First-principles data

rhombohedral Sb (No. 166)
functional: PBE+D3
remark: doubtful
mean density of states in a window of roughly ±0.4 eV centred on EF: 0.158 states/eV per atom

Cr2Tl (No. 139), under uniaxial strain of +1% in the [001] direction
functional: DFT (r2SCAN)
lowest zone-center optical phonon frequency (negative if imaginary): 121.2 cm-1